Calculated properties

Q: What does EV93 give for monoclinic RbC<sub>2</sub>N<sub>2</sub>Br (space group No. 12)?
A: The calculated band gap is 5.53 eV.